DFT results

monoclinic Sb3AsTe6 (P21/m, No. 11) / r2SCAN+rVV10 / volume: 34 Å³/atom
monoclinic Na3EuF7 (Cm, No. 8) / r2SCAN / volume: 14 Å³/atom
tetragonal C10H6Cl6CoN2 (P-4b2, No. 117) / r2SCAN+rVV10 / volume: 13 Å³/atom
trigonal Mg6Ir2Pd (P-3m1, No. 164) / r2SCAN / volume: 17 Å³/atom